hydrogenated silicon-rich silicon nitride (SRN, a-SiN:H, H atomic fraction 13%) represented by Si52N56H16, reaction Si-Si + H2 → Si-H + H-Si of one molecule with one Si-Si bond, one typical site, d(Si–Si) = 2.43 Å, attacked Si coordination 1 H + 2 N + 1 Si, leaving Si coordination 3 N + 1 Si, angles to the bond at the leaving atom 91°, 98°, 145°
functional: r2SCAN+rVV10
remark: the glass is a bond-switching model
calculated Eg (Γ point, unreacted cell without the molecule): 2.51 eV
calculated Γ-point band gap of the supercell in the pre-reaction complex: 2.50 eV
calculated transition-state band gap at Γ: 2.32 eV
calculated supercell band gap at Γ in the product state: 2.76 eV

low-cristobalite SiO2(101) with 4.9 single silanol groups per square nanometre, reaction O-SiMe3* + Zr(NMe2)4 → O-Zr(NMe2)3* + SiMe3(NMe2) (inhibitor's displacement; following O-H* + SiMe3(NMe2) → O-SiMe3* + HNMe2; the grafted Si is bonded to one O of the surface), surface cell area 1.63 nm²
functional: rev-vdW-DF2//r2SCAN+rVV10
remark: not checked against measurements; a barrierless path may exist; includes a rearrangement after desorption; the saddle may be that of another motion
overall energy barrier including desorption (largest rise from any state to a later one): 1.95 eV

hydroxylated m-HfO2(-111) (2.3 terminal OH and 2.3 μ-OH per nm²), band of the Al-O stretch of OH bonded to Al and Hf (mixed with the bend of OH bonded to Al and Hf; one mode per cell) at the reacting site after the step O-H* + AlMe3 → O-AlMe2* + CH4, 1.3 nm² supercell
functional: r2SCAN+rVV10
remark: such values missed their lab check in r2SCAN+rVV10; the product may have lower forms
ν̃_harm: 601 1/cm

amorphous InGaZnO4 with 6.9 OH per nm², surface O atom (bonded to Ga and In; 1.2 Å below the adsorbate-free surface's top heavy atom) beside the adsorbed product of the step O-H* + O-AlMe(OiPr)* → (O)2Al(OiPr)* + CH4 (earlier: AlMe2(OiPr) monomer binds at O-H and loses Me as CH4), coverage 0.86 per nm²
functional: PBEsol ΔSCF on r2SCAN+rVV10 geometries
remark: its lab check passed, but had no case like this; one small patch, and a learned potential made the glass; the surface is metastable, as it has a lower form; the product may have lower forms
EB(O 1s) (adsorbate-free surface E_vac = 0, calibrated to one experimental line): 534.10 eV
ΔEB(O 1s) relative to the substrate line: -0.55 eV